DFT results

Calculations on a nitrogen-for-oxygen substitution (N(O)) in Ag2NiO2 [R-3m, no. 166] (N doping level: 7.14%) with HSE yield a largest spin moment on one atom of 1.449 μB.
Calculations on a hafnium-for-lanthanum substitution (Hf(La)) in LaYZnAl [F-43m, no. 216] (sublattice concentration 1/8) with r²SCAN yield a density of states within about 0.4 eV of the Fermi level of 0.656 states/eV per atom.